r2SCAN with HSE06 band edges predicts that a TiSi/GaN(000-1) Schottky contact (remark: this method failed its lab check) has a Φ$_{Bn}$ of 0.24 eV and a Φ$_{Bp}$ of 2.91 eV.
r2SCAN+rVV10 gives P63/mmc Re(10-10) on Pnma Ca2Si(001) (remark: this method failed a lab check: work of separation) a work of separation of 2.51 J/m^2.
r2SCAN+rVV10 with HSE06 band edges gives a film of Im-3m V(100) on I-42m Cu$_{2}$ZnSiTe$_{4}$(001) (remark: this method failed a lab check: a barrier's change between two metals on one substrate) a Φ$_{Bn}$ of 0.31 eV and a Φ$_{Bp}$ of 0.57 eV.
r2SCAN with HSE06 band edges predicts that a Ti$_{5}$Si$_{3}$/Ga$_{2}$AsSb(110) Schottky contact (remark: this method failed a lab check: a barrier's change between two contacts on one III–V crystal; this method failed a lab check: a barrier's change between two nitrides or other such compounds on Si or Ge) has a Φ$_{Bn}$ of 0.07 eV and a Φ$_{Bp}$ of 0.34 eV.
r2SCAN+rVV10 with HSE06 band edges predicts that Ag(001) deposited on BAs(110) (zinc blende type) has a Φ$_{Bn}$ of 1.50 eV.
r2SCAN+rVV10 predicts that Fd-3m C(111) on a Fm-3m TiC(100) substrate (remark: this method missed its lab check) has a bulk static ε$_{r}$ of the film material along the surface normal of 5.79 and an optical permittivity ε$_{opt}$ of the film material (bulk crystal, along the film normal) of 5.79.
HSE06 + spin-orbit coupling gives the In$_{0.1875}$Ga$_{0.8125}$Sb/In$_{0.25}$Ga$_{0.75}$As$_{0.3125}$Sb$_{0.6875}$ heterojunction, strained to InP$_{0.5625}$Sb$_{0.4375}$ (001) a conduction band discontinuity ΔE$_{c}$ (positive if higher in In$_{0.25}$Ga$_{0.75}$As$_{0.3125}$Sb$_{0.6875}$) of -0.265 eV, a valence band discontinuity ΔE$_{v}$ (positive if higher in In$_{0.1875}$Ga$_{0.8125}$Sb) of 0.082 eV, a calculated energy gap of In$_{0.1875}$Ga$_{0.8125}$Sb of 0.389 eV and a calculated energy gap of In$_{0.25}$Ga$_{0.75}$As$_{0.3125}$Sb$_{0.6875}$ of 0.206 eV.
DFT (r2SCAN) gives As in place of Si at the interface of Al(001) on Si(001) (1.69×10¹⁴ per cm²) (remark: a lone dopant may differ; an idealized interface; this method failed its lab check) a Schottky barrier height for electrons, φ$_{Bn}$ of 0.53 eV and a φ$_{B}$,p of 0.25 eV.
a dielectric-dependent hybrid + spin-orbit coupling predicts that the KNbO$_{3}$/La$_{0.5}$Bi$_{0.5}$Ga$_{0.5}$Sc$_{0.5}$O$_{3}$ heterojunction, strained to KNbO$_{3}$ (001) (remark: this method failed a lab check: barrier for electrons) has a conduction band discontinuity ΔE$_{c}$ (positive if higher in La$_{0.5}$Bi$_{0.5}$Ga$_{0.5}$Sc$_{0.5}$O$_{3}$) of 1.616 eV.
r2SCAN+rVV10 gives Pmmn Ag$_{3}$Sn(100) on a F-43m AlP(110) substrate a d$_{min}$ (film–substrate) of 2.49 angstrom and a dipole potential step across the interface of -0.33 eV.
r2SCAN with hybrid band edges gives the 4H-SiC–a-Sr$_{0.6}$Ti$_{0.4}$O$_{1.02}$N$_{0.25}$ interface (remark: a learned potential made the glass; this method failed a lab check: barrier for electrons) a conduction-edge offset (Sr$_{0.6}$Ti$_{0.4}$O$_{1.02}$N$_{0.25}$ relative to 4H-SiC) of 0.234 eV.
r2SCAN with HSE06 band edges predicts that a Ti$_{2}$AlN/Ge(001) Schottky contact (remark: this method failed its lab check) has a Φ$_{Bn}$ of 0.48 eV and a Φ$_{Bp}$ of 0.17 eV.
r2SCAN+rVV10 gives I4/mcm Co2B(110) on Fm-3m MgO(100) a d$_{min}$ (film–substrate) of 2.09 angstrom and a dipole potential step across the interface of 2.09 eV.
r2SCAN+rVV10 gives Pb(111) deposited on SnO$_{2}$(100) (rutile type) (remark: this method failed a lab check: a work of adhesion's change between two substrates) a work of separation of 0.68 J/m^2, a min(W$_{sep}$, 2γ_metal) of 0.68 J/m^2 and an equilibrium contact angle of 62 °.
r2SCAN with HSE06 band edges predicts that a Pd$_{3}$B/SiGe(110) Schottky contact (remark: this method failed its lab check) has a Φ$_{Bn}$ of 0.72 eV and a Φ$_{Bp}$ of 0.32 eV.
hybrid DFT (HSE06) predicts that the F-43m InP(100)/P-4m2 AlGaAs$_{2}$(001) [zincblende (100)] heterojunction, lattice match 4 (remark: not checked against measurements) has a valence band discontinuity ΔE$_{v}$ (positive if higher in InP) of -0.23 eV and a conduction band discontinuity ΔE$_{c}$ (positive if higher in InP) of -0.60 eV.
r2SCAN+rVV10 predicts that the P-4m2 InGaAs$_{2}$(100) [zincblende (110)]/F-43m CdS(110) heterojunction (remark: not checked against measurements) has a valence band discontinuity ΔE$_{v}$ (positive if higher in InGaAs$_{2}$) of 1.24 eV and a conduction band discontinuity ΔE$_{c}$ (positive if higher in InGaAs$_{2}$) of -0.03 eV.
r2SCAN+rVV10 with HSE06 band edges gives a film of P-6m2 WN(10-10) on Pmc2$_{1}$ AlInN$_{2}$(010) [wurtzite (10-10)] (remark: this method failed a lab check: a barrier's change between two metals on one substrate) a Φ$_{Bn}$ of 0.04 eV and a Φ$_{Bp}$ of 2.48 eV.
r2SCAN+rVV10 predicts that I4$_{1}$/amd Sn(100) on an I4/mmm VNi$_{3}$(101) substrate has a work of separation of 3.44 J/m^2, a d$_{min}$ (film–substrate) of 2.41 angstrom and a contact potential across the interface of -0.48 eV.
r2SCAN+rVV10 predicts that I-42d CdSnAs$_{2}$(101) on an I-42d AgGaTe$_{2}$(101) substrate, lattice match 2 has a work of separation of 0.62 J/m^2, a closest approach of atoms across the junction of 2.41 angstrom and a potential energy step across the interfacial dipole layer of 0.08 eV.
r2SCAN+rVV10 gives Tl(0001) deposited on TiB(210) (FeB type) a work of separation of 1.66 J/m^2, a min(W$_{sep}$, 2γ_metal) of 0.94 J/m^2, an equilibrium contact angle of 0 ° and an interfacial separation of 2.23 angstrom.
r2SCAN+rVV10 with HSE06 band edges predicts that monolayer PtSeS stacked on monolayer HfSSe has a conduction band discontinuity ΔE$_{c}$ (positive if higher in PtSeS) of 0.207 eV.
r2SCAN+rVV10 gives Pm-3m ErMg(100) on a P-3m1 HfS$_{2}$(0001) substrate a d$_{min}$ (film–substrate) of 2.61 angstrom and a dipole potential step across the interface of -2.13 eV.
DFT (r2SCAN) gives Nb3Rh on c-BN(110) a specific interfacial energy of 3.80 J/m^2.
DFT (r2SCAN) gives Ir in place of Ni at the interface of NiSi(010) on Si(001) (1.69×10¹⁴ per cm²) (remark: an idealized interface; this method failed its lab check) a Schottky barrier height for electrons, φ$_{Bn}$ of 0.56 eV and a φ$_{B}$,p of 0.22 eV.
r2SCAN+rVV10 predicts that R-3m Sb2Te3(0001) on C2/c BiVO4(010) has a work of separation of 0.32 J/m^2, a d$_{min}$ (film–substrate) of 3.12 angstrom and a dipole potential step across the interface of -0.49 eV.
HSE06 + spin-orbit coupling gives the In$_{0.25}$Ga$_{0.75}$P/Hg$_{0.125}$Zn$_{0.875}$S$_{0.6875}$Se$_{0.3125}$ heterojunction, strained to GaAs (110) (remark: this method failed a lab check: barrier for electrons) a conduction band discontinuity ΔE$_{c}$ (positive if higher in Hg$_{0.125}$Zn$_{0.875}$S$_{0.6875}$Se$_{0.3125}$) of -0.397 eV.
r2SCAN+rVV10 gives P4/mmm MnPt(101) on a Pm-3m VIr$_{3}$(111) substrate a work of separation of 4.73 J/m^2, a d$_{min}$ (film–substrate) of 2.65 angstrom and a contact potential across the interface of -0.39 eV.
r2SCAN with hybrid band edges gives the 4H-SiC–a-Sc$_{0.9}$Ca$_{0.1}$O$_{1.45}$ interface (remark: a learned potential made the glass; this method failed a lab check: barrier for electrons) a conduction-edge offset (Sc$_{0.9}$Ca$_{0.1}$O$_{1.45}$ relative to 4H-SiC) of 0.616 eV.
r2SCAN+rVV10 predicts that Ru(0001) deposited on Sr-terminated SrSnO$_{3}$(010) (orthorhombic perovskite type) (remark: this method failed a lab check: a work of adhesion's change between two substrates) has a work of separation of 0.95 J/m^2, a min(W$_{sep}$, 2γ_metal) of 0.95 J/m^2 and an equilibrium contact angle of 135 °.
r2SCAN+rVV10 gives Fm-3m GeTe(100) on a F-43m GaAs(110) substrate a work of separation of 0.67 J/m^2, a d$_{min}$ (film–substrate) of 2.52 angstrom and a dipole potential step across the interface of -0.86 eV.
r2SCAN+rVV10 with HSE06 band edges gives P42/nmc HfO2(100) on P3121 GeO2(10-11) a valence band discontinuity ΔE$_{v}$ (positive if higher in HfO$_{2}$) of 0.79 eV and a conduction band discontinuity ΔE$_{c}$ (positive if higher in HfO$_{2}$) of 1.67 eV.